DFT results

Formula & System & Theory & Remark & Absolute IR intensity A per cell (E-field perpendicular to the surface) [km/mol] \\
\hline
(2×1)-reconstructed Si(001) with all other surface sites left bare & band of the wag of SiH2 bonded to two Si (one mode per cell) at the reacting site before the step SiH2* → Si* + H2(g) (bridging the two atoms of one dimer (Si and Si)), computational cell 2.4 nm² in area & r²SCAN+rVV10 & not checked against measurements & 0.0 \\
α-quartz SiO2(0001) with 9.7 geminal silanols per nm² & band of the symmetric C-H stretch of CH3 bonded to Si (3 modes per cell) at the reacting site after the step O-H* + SiMe3(NMe2) → O-SiMe3* + HNMe2, computational cell 1.4 nm² in area & rev-vdW-DF2 & not checked against measurements; the product may have lower forms & 3.3 \\